Computed values

We ran DFT-r2SCAN on fcc cobalt and found that its density of states at the Fermi level is 0.62 per eV per atom.

When CaEuAu2In4 (No. 38) is calculated with DFT-r2SCAN, the intraband plasma frequency is 3.38 eV, the root mean square (RMS) electron velocity on the Fermi surface is 5.44 ×10⁵ m/s, the electrical resistivity times electron MFP is 24.8 ×10⁻¹⁶ Ω m², the minimum plasma frequency is 3.16 eV, the ħω_p (max) is 3.78 eV and the product of resistivity and electron mean free path along the most favourable axis is 21.0 ×10⁻¹⁶ Ω m².

When Li2CeF6 (No. 162) is calculated with r2SCAN+SOC, the spin splitting of the valence band is 0.00 meV, the coefficient α of the SOC-induced valence-band spin splitting is 0.00 eV Å, the CB spin splitting is 0.00 meV and the k-linear conduction-band spin-splitting coefficient is 0.00 eV Å.

We ran DFT-r2SCAN on PaAgSbN (No. 129) and found that its zz component of the N electric-field-gradient tensor in its principal axis system is 0.25 ×10²¹ V/m², its EFG asymmetry parameter η at the N site is 0.00, its absolute value of eQV_zz/h at the nitrogen nucleus is 0.121 MHz and its highest pure quadrupole resonance frequency of nitrogen is 0.091 MHz.